Simulation summary

When the recoil ejection of Ga from the surface of bare GaN(10-10) (kick along the outward normal to the Ga atom, which has 3 Ga-N bonds to the surface and lies 0.26 Å below the highest atom, 0.99 nm² cell at 0 K, one trajectory after a recoil of 10.3 eV) is calculated with r2SCAN molecular dynamics, the pull-back force on Ga at 98.93 fs is 1.21 eV/Å, the pull-back force on Ga at 121.38 fs is 0.88 eV/Å and the pull-back force on Ga at 146.64 fs is 0.44 eV/Å. When the recoil ejection of Ga from the surface of bare In0.5Ga0.5As(110) (kick 50° from the outward normal at a random open azimuth to the Ga atom, which has 3 Ga-As bonds to the surface and lies 0.84 Å below the highest atom, 1.46 nm² cell at 0 K, one trajectory after a recoil of 11.49 eV) is calculated with r2SCAN molecular dynamics, the pull-back force on Ga at 14.27 fs is 1.26 eV/Å, the pull-back force on Ga at 29.9 fs is 1.04 eV/Å, the pull-back force on Ga at 44.45 fs is 0.71 eV/Å, the pull-back force on Ga at 61.23 fs is 0.63 eV/Å, the pull-back force on Ga at 80.24 fs is 0.39 eV/Å and the pull-back force on Ga at 97.58 fs is 0.65 eV/Å.